crystal  space group  system  functional  remark  result
gamma-nickel orthosilicate  -  +1.6% (110) biaxial strain  SevenNet-0 (machine-learned potential)  -  elastic strain energy 4.462 meV atom⁻¹; ⟨σ∥⟩ (tension positive) 4.641 GPa
monoclinic KRuO3  P21/m  -  MACE-MPA-0 (machine-learned potential)  -  K0 52 GPa
orthorhombic HfNi5  Cmmm  -1.5% (100) biaxial strain  PBEsol  doubtful: the average over energy may be far from the value at the Fermi level itself, and can even change the other way  density of states within about 0.2 eV of the Fermi energy 1.006 states/eV per atom
tetragonal YCuTl5  P4/mmm  lattice parameters set to YCuIn5 values  HSE06  -  lowest q = 0 optical phonon frequency ν_opt (minus sign if imaginary) 48.59 1/cm
PdSnSb2  Cmmm  -  HISS  -  calculated energy gap 0.0 eV
rhombohedral SrAg4P2  R-3m  -  r²SCAN+D3(BJ)  -  density of states within about 0.2 eV of the Fermi energy 0.075 states/eV per atom
tetragonal HfIn2Tl  I-4m2  -  HISS  -  K0 84 GPa
trigonal LiLaTe2  P-3m1  -  r2SCAN  -  calculated energy gap 1.5 eV
TaW2Mo  Immm  at 16 GPa  r²SCAN+D3(BJ)-ATM+SOC  -  mean atomic volume 15 A^3/atom
monoclinic Cd4MgBeS2Se4  Cm  -  PBEsol  -  average electron effective mass 0.12 m₀
ScTaAl4  F-43m  -  MS1  -  mean atomic volume 17 A^3/atom
monoclinic GaAlB2P4  Pm  -  r2SCAN  -  lattice parameter along the a axis 6.108 Å; b 3.529 Å; c-axis lattice parameter 6.255 Å; mass per unit volume 3.154 g cm⁻³; average nearest-neighbour interatomic distance 2.080 Å; lattice angle β of the conventional cell 109.0 deg